Computed values

DFT (r2SCAN) run on tetragonal Sr3BO5 in I4/mcm, #140 finished: ΔH_f = -2.81 eV atom⁻¹
DFT (r2SCAN) run on tetragonal ZrCu2Bi2O4S2 in I4/mmm, #139 finished: mean atoms-in-molecules (AIM) charge on Bi = 1.83 e, mean atoms-in-molecules (AIM) charge on Cu = 0.46 e, mean atoms-in-molecules (AIM) charge on Zr = 2.72 e, mean atoms-in-molecules (AIM) charge on O = -1.30 e, mean atoms-in-molecules (AIM) charge on S = -1.04 e
DFT (r2SCAN) run on orthorhombic Zn11Tb3 in Immm, #71 finished: per-atom electron population of the occupied Tb(5d) states = 3.0, centroid of the occupied Tb 5d PDOS (E_F = 0) = -2.15 eV, per-atom electron population of the occupied Zn(3d) states = 10, centroid of the occupied Zn 3d PDOS (E_F = 0) = -7.50 eV
DFT (r2SCAN) run on orthorhombic Al4Au3Ca2Si2 in Cmmm, #65 finished: reflectivity at 450 nm = 38 %, reflectivity at 550 nm = 37 %, reflectivity at 633 nm = 52 %, reflectivity at 650 nm = 53 %
r2SCAN+rVV10 run on monoclinic La4Te3S4 in C2/m, #12 finished: ratio of bulk to shear moduli (K/G) = 2.53, longitudinal sound velocity v_L = 3.85 km/s, transverse wave speed c_T = 1.96 km/s, average acoustic velocity = 2.20 km/s, Debye characteristic temperature = 206 K, minimum lattice thermal conductivity κ_min = 0.43 W m-1 K-1
r2SCAN+rVV10 run on triclinic C10H14CuN4O12 in P-1, #2 finished: ΔH_f = -0.70 eV atom⁻¹
DFT (r2SCAN) run on orthorhombic Cr3Mo3Ge2 in Pmm2, #25 (remark: metallic, and in good metals electrons carry most of the heat) finished: ratio of bulk to shear moduli (K/G) = 1.52, longitudinal sound velocity v_L = 5.97 km/s, transverse wave speed c_T = 3.53 km/s, average acoustic velocity = 3.91 km/s, Debye characteristic temperature = 483 K, minimum lattice thermal conductivity κ_min = 1.2 W m-1 K-1
DFT (r2SCAN) run on ScHf2Pt3 in Pmmn finished: unscreened intraband plasma energy = 4.52 eV, unscreened plasma energy (minimum over polarisation directions) = 3.60 eV, lowest-energy plasmon = 13.04 eV, −ε_1/ε_2 at 633 nm = 0.27, α_s (opaque sample) = 42 %, visible light transmission (VLT) through a 10 nm film = 42 %